- Mn4Si7 in P-4c2: PBEsol calculated density 5.42 g/cc, energy relative to competing phases -9 meV atom⁻¹ [measured: density = 5.186 g/cm³ (tetragonal Mn4Si7 type)]
- cubic Sc3GaO6 in Ia-3, (1 1 1) surface: r2SCAN γ_surf 1.0 J/m²